DFT results

FePdNi2 [R3m] by EAM (force field) → Voigt–Reuss–Hill shear modulus 52.09 GPa, Young's modulus (Voigt–Reuss–Hill average) 139.7 GPa, C11 239.8 GPa, C12 110.6 GPa, C13 90.17 GPa, C33 259.0 GPa
Cr4CN3 [Pm-3m], P = 7.5 GPa by PET-OMat-S (machine-learned potential) → Voigt–Reuss–Hill shear modulus 117.4 GPa, Young's modulus (Voigt–Reuss–Hill average) 304.6 GPa, C11 490.0 GPa, C12 130.8 GPa, C44 87.75 GPa, ν_H 0.297
TaPtSi2 [P4/mmm] by PET-OMAD-S (machine-learned potential) → Voigt–Reuss–Hill shear modulus 55.82 GPa, Young's modulus (Voigt–Reuss–Hill average) 153.5 GPa, ν_H 0.375, polycrystalline P-wave velocity 4.724 km s⁻¹, polycrystalline transverse sound velocity 2.111 km s⁻¹, θ_D from the mean sound velocity 291.9 K
Gd3LaO6 [Pm] by DFT (PBE) → Voigt–Reuss–Hill shear modulus 37.00 GPa, Young's modulus (Voigt–Reuss–Hill average) 100.9 GPa, largest on-site spin moment 6.780 μ_B
KI [P63/mmc], P = 1 GPa by PET-MAD-S 1.6 (machine-learned potential) → Voigt–Reuss–Hill shear modulus 7.10 GPa, Young's modulus (Voigt–Reuss–Hill average) 18.66 GPa, C11 21.42 GPa, C12 13.72 GPa, C13 13.00 GPa, C33 29.14 GPa [observed: KI (Fm-3m) at ambient pressure: Young's modulus 14 GPa; KI (rock salt, Fm-3m) at ambient pressure: shear modulus 6.01 GPa (single crystal, 298 K, Hill average of single-crystal constants, ultrasonic pulse)]
TiNbSi4 [I4/mmm] by MACE-MPA-0 (machine-learned potential) → Voigt–Reuss–Hill shear modulus 72.08 GPa, Young's modulus (Voigt–Reuss–Hill average) 185.4 GPa, C11 231.8 GPa, C12 60.29 GPa, C13 122.8 GPa, C33 248.1 GPa
InB3P4 [P-43m] by AM05 (remark: doubtful) → Voigt–Reuss–Hill shear modulus 76.91 GPa, Young's modulus (Voigt–Reuss–Hill average) 190.8 GPa, C11 209.0 GPa, C12 79.10 GPa, C44 86.11 GPa, ν_H 0.240
ScGaLu2S6 [P-6m2] by MACE-MPA-0 (machine-learned potential) → Voigt–Reuss–Hill shear modulus 22.64 GPa, Young's modulus (Voigt–Reuss–Hill average) 61.85 GPa, C11 102.2 GPa, C12 71.33 GPa, C13 60.03 GPa, C33 106.1 GPa
AlTlPAs [R3m] by PET-OMAD-S (machine-learned potential) → Voigt–Reuss–Hill shear modulus 29.17 GPa, Young's modulus (Voigt–Reuss–Hill average) 75.41 GPa, C11 106.9 GPa, C12 41.71 GPa, C13 33.02 GPa, C33 116.4 GPa
GaIn3Te4 [P3m1] by PBE+D3(BJ) → Voigt–Reuss–Hill shear modulus 14.47 GPa, Young's modulus (Voigt–Reuss–Hill average) 36.20 GPa, C11 53.89 GPa, C12 17.41 GPa, C13 12.63 GPa, C33 32.92 GPa
Ga2ZnSe2Te2 [C2] by SevenNet-l3i5 (machine-learned potential) → Voigt–Reuss–Hill shear modulus 18.10 GPa, Young's modulus (Voigt–Reuss–Hill average) 45.68 GPa, ν_H 0.262, polycrystalline P-wave velocity 3.311 km s⁻¹, polycrystalline transverse sound velocity 1.881 km s⁻¹, θ_D from the mean sound velocity 203.5 K
K4ZnSbAs [R3m] by DFT (PBE) → Voigt–Reuss–Hill shear modulus 6.27 GPa, Young's modulus (Voigt–Reuss–Hill average) 16.31 GPa, C11 24.69 GPa, C12 7.94 GPa, C13 5.74 GPa